crystal & space group & functional & result \\
\hline
PtSc6Se2 & P-62m & DFT (r2SCAN) & D(E_F) 1.01 per eV per atom \\
Pu2NiCaN4 & Cmcm & DFT (r2SCAN) & N(E_F) with SOC 0.27 per eV per atom \\
Pa3CeK3Se8 & R-3m & r2SCAN+rVV10 & calculated full band gap of the gapped spin channel 2.66 eV \\
BeTlSbCl6 & P3 & r2SCAN+SOC & SOC-corrected r2SCAN band gap 3.88 eV \\
Pt4Ca3Si4 & Immm & DFT (r2SCAN) & mean Bader basin volume V_Bader of Ca 13.3 Å^3; mean Bader basin volume V_Bader of Pt 28.8 Å^3; mean Bader basin volume V_Bader of Si 14.6 Å^3 \\
MoWV & Amm2 & DFT (r2SCAN) & plasma frequency ω_p 6.24 eV; rms Fermi velocity ⟨v_F²⟩^(1/2) 7.23 ×10⁵ m/s; product of electrical resistivity ρ and carrier mean free path λ 9.73 ×10⁻¹⁶ Ω m²; plasma frequency along the direction where it is lowest 5.80 eV; maximum plasma frequency 6.47 eV; ρλ along the most favorable axis 9.09 ×10⁻¹⁶ Ω m² \\
ZnPd2Hf & Pmmn & DFT (r2SCAN) & unscreened free-electron (Drude) plasma energy 4.47 eV; smallest principal value of unscreened ħω_p 4.17 eV; energy of the lowest plasmon mode 11.72 eV; fraction of incident sunlight absorbed by an opaque specimen 45 %; luminous transmittance T_lum for a 10 nm thin film 25 %; width of the hyperbolic region 0.00 eV \\
V4Gd3LaO16 & C222 & DFT (r2SCAN) & effective electron mass in the a direction 1.1 m₀; conduction-band effective mass along b 1.4 m₀; m_e*[001] 1.4 m₀ \\
C14H12BF2NO2 & Cc & r2SCAN+rVV10 & m*_DOS (electrons) 11 m₀; effective density of states in the conduction band at 300 K 9.7e+20 cm⁻³; gap to the next-higher conduction band 0.00 eV; hole effective mass m_h* 7.7 m₀; effective hole mass for density of states calculations 11 m₀; effective DOS N_v (T = 300 K) 9.1e+20 cm⁻³ \\
NpCe2Na2S6 & C2/m & r2SCAN+rVV10 shifted to the HSE06 gap & calculated energy difference ΔE (absorption onset minus band gap) 0.04 eV; direct absorption edge (α = 10 μm⁻¹) 2.30 eV; direct-transition absorption coefficient α(589 nm) 0.00 per μm; limiting efficiency of a 0.5-micrometre-thick solar cell based on the direct absorption spectrum 12.5 % \\
PbInRh3S2 & R-3m & hybrid DFT (HSE06) & calculated energy band gap 0.00 eV \\
BiAlPd2Hf2 & I-42d & DFT (r2SCAN) & shear modulus μ 58.0 GPa; E-modulus 151 GPa; Poisson ratio 0.30; density 10.7 g cm⁻³; K 125 GPa; A_U 0.16 \\